DFT results

Crystal  Symmetry  Case  Method  Remark  Result
H-covered In0.5Ga0.5P(001)-2×2  -  band of the wag of PH2 bonded to P (one mode per cell) at the reacting site after the step PH3(g) + H* → PH2* + H2(g) (at a surface P atom; with one H on each dimer), 1.3 nm² cell  PBEsol  the product may have lower forms  harmonic vibrational frequency 676 cm⁻¹
the gas-phase dissociation IrF3(NH2)⁻ → IrF3 + NH2⁻  -  -  ωB97M-V//ωB97X-D3(BJ)  not checked against measurements  0 K dissociation energy 5.83 eV
4H-SiC  P6$_{3}$mc, No. 186  N–O defect pair (N$_{\mathrm{i}}$–O$_{\mathrm{i}}$), most stable geometry for each charge state  HSE06  not checked against measurements  relaxation volume of the defect with charge +1, electron chemical potential at the VBM 17.4 Å3; V$_{rel}$ (q = +1, E$_{F}$ = CBM) 17.7 Å3; slope of defect formation energy vs. (001) biaxial tensile strain, charge state +1, Fermi level at VBM -272 meV/%; lowest slope of formation energy vs. tensile strain among defect orientations, uniaxial stress along [100], charge +1, Fermi level at the valence band maximum -153 meV/%; max. dE_f/dε over orientations (uniaxial stress ∥ [100], tensile ε > 0, q = +1, E$_{F}$ = E$_{VBM}$) -21 meV/%
orthorhombic ScNiSn  Pnma, No. 62  geometry optimized at the r²SCAN level, axis convention b < a < c  r2SCAN  -  (ρ₀λ)_a, constant mean free path 17.6 ×10⁻¹⁶ Ω m²; (ρ₀λ)_b, constant mean free path 13.3 ×10⁻¹⁶ Ω m²; ρλ along the c axis at constant λ 27.0 ×10⁻¹⁶ Ω m²; resistivity-mean free path product ρλ in the constant-λ approximation (from the orientationally averaged conductivity) 17.7 ×10⁻¹⁶ Ω m²
gaseous Ni(CO)3(CNMe)⁺  -  doublet, cation of: tricarbonyl(methyl isocyanide)nickel  ωB97X-D3(BJ)  -  Hirshfeld charge q(Ni) 0.12 e; charge per CO ligand (Hirshfeld) 0.18 e; Hirshfeld charge on the methyl isocyanide ligand 0.33 e; Hirshfeld ρ$_{s}$(Ni) 0.90; Hirshfeld spin per CO 0.02; Hirshfeld spin population on the methyl isocyanide ligand 0.04
amorphous InGaZnO$_{4}$ quenched at 270 K/ps  -  Ga atom (bonded to 4 O; 3.96 Å from the defect) at an O vacancy (charge 0; the missing O was bonded to 2 In, 1 Ga and 1 Zn; nearest metals Ga at 1.5 Å, Zn at 2.2 Å, In at 2.3 Å, In at 2.8 Å and Ga at 3.3 Å)  r2SCAN  such values missed their lab check; a learned potential made the glass; the sign means little, as η is near 1  ⁷¹Ga C_Q 11.9 MHz; asymmetry parameter of the nuclear quadrupole interaction 0.93
alpha-quartz SiO2  P3221  Mg on Si's site next to N on O's site, charge +1, spin 1, about C1 symmetry, nucleus: O with 2 Si at 1.59 to 1.63 Å, 2.79 Å from the atom with the most spin  HSE06  -  isotropic hyperfine parameter a for ¹⁷O -7.87 MHz; oxygen-17 anisotropic hyperfine constant b, defined by A∥ = a + 2b -2.03 MHz; ¹⁷O quadrupole coupling constant -5.73 MHz; nuclear quadrupole coupling asymmetry η 0.11; site spin magnetisation (Voronoi-cell integration) 0.022 electrons; atomic s spin population ρ$_{s}$ (PAW sphere) 0.002 electrons
orthorhombic TiSi$_{2}$  Fddd, No. 70  Ge in an interstitial position (Ge$_{\mathrm{i}}$)  r2SCAN  not checked against measurements; it pushes an atom of Si off its site  dissolution energy of Ge, referenced to bulk Ge 2.65 eV
the gas-phase dissociative electron attachment e⁻ + GaMe2(CF3) → GaMe(CF3) + CH3⁻  -  -  PBE0-D3(BJ)//ωB97X-D3(BJ)  not checked against measurements  thermochemical onset at 0 K 3.24 eV
gas-phase reaction TaCl4(NHEt) → TaHCl4 + HN=CHMe  -  -  transition-state theory on r²SCAN-D4//PBE0-D3(BJ)  not checked against measurements; the saddle lies below the separated products  lg(k∞/s⁻¹) at T = 200 °C -4.2; lg(k∞/s⁻¹) at T = 300 °C -1.2; lg(k∞/s⁻¹) at T = 400 °C 1.0
a free-standing (110) film of 8 cation layers cut from polar orthorhombic (Pca21) ZrO2  -  polar axis c, with 3 × (O replaced by 2 F) on each face per 37 Å² cell  r²SCAN+rVV10  not checked against measurements; it may have no barrier to the lower form; only metastable  cation interlayer relaxation Δd_1,2 vs. bulk (counted from the higher-E$_{vac}$ surface) 10.8 %; cation interlayer relaxation Δd_2,3 vs. bulk (counted from the higher-E$_{vac}$ surface) -2.8 %; cation interlayer relaxation Δd_3,4 vs. bulk (counted from the higher-E$_{vac}$ surface) 5.9 %; cation interlayer relaxation Δd_4,5 vs. bulk (counted from the higher-E$_{vac}$ surface) -3.1 %; cation interlayer relaxation Δd_5,6 vs. bulk (counted from the higher-E$_{vac}$ surface) 4.0 %; cation interlayer relaxation Δd_6,7 vs. bulk (counted from the higher-E$_{vac}$ surface) -2.3 %
non-polar orthorhombic (Pbcn) Hf0.5Zr0.5O2 with Mn on 3.12% of the cation sites and compensating vacancies on 1.56% of the O sites  -  stress-free, one quasi-random Zr16Hf15MnO63 cell  PBEsol  not checked against measurements  calculated band-gap energy (counting any defect levels) 1.2 eV
pristine Si(100) in the p(2×2) buckled-dimer reconstruction after an uptake of 0.8 HCl nm⁻²  -  recoil ejection of SiCl from the surface, COM kick to SiCl along the outward normal, 3 Si-Si bonds to slab, group's Si at depth 1.94 Å from topmost atom, A$_{cell}$ = 1.18 nm², T = 0 K  r2SCAN  Bader's method divides the host's own bonds unreliably  q$_{Bader}$ of the kicked Si (before the kick) 0.60 e; average QTAIM charge of the Si atoms directly bonded to it before the impulse 0.28 e
reaction Mo(C6H6)* → Mo(cyclo[CCHCHCHCHCH])* + H* on Si-terminated tetragonal MoSi2(112) precovered with 9.7 Si per nm²  -  A = 1.24 nm²  harmonic transition-state theory on rev-vdW-DF2  this method missed its lab check on clean surfaces' barriers; the surface itself rearranges; the layer rearranges into a lower form than its reference; the layer has a lower arrangement that the search missed; the barrier may be far too high, as the path may not begin at the reactant's lowest pose; counts from the reactant's rearranged layer; the top may be too high, as its layer is in a higher form than the reactant's; the barrier may be too low, as DFT didn't follow the whole path  lg(k$_{fwd}$/s⁻¹) at 200 °C -8.6; lg(k$_{fwd}$/s⁻¹) at 300 °C -4.5; lg(k$_{fwd}$/s⁻¹) at 400 °C -1.7; log10(k$_{rev}$/s⁻¹) at 300 °C, per site at unit coverages -3.4
[Sc(C$_{4}$H$_{4}$O$_{6}$)(H$_{2}$O)$_{4}$]⁺(aq)  -  pentagonal bipyramidal, singlet, ligand bound by 1 alcohol OH and 2 carboxyl O, protonated at alcohol O and coordinated alcohol O; ligand, in any protonation state: L-tartrate  B3LYP-D4/C-PCM with no outer waters  -  length of the O–H bond to the most positive H atom 0.970 angstrom; vibrational ZPE 499.6 kJ/mol; coordination number of Sc 7
solid Ga(PEt3)Cl3  -  molecular crystal, SG P21/c, 4 f.u./primitive cell  PBE0-D4//rev-vdW-DF2  the same calculation in rev-vdW-DF2 missed its lab check on differences between like compounds  sublimation energy at 0 K without ZPE 119.6 kJ/mol; heat of sublimation at 298 K (approximated as static energy − 2RT) 114.7 kJ/mol; dispersion component (D4) of the static energy of sublimation 91.6 kJ/mol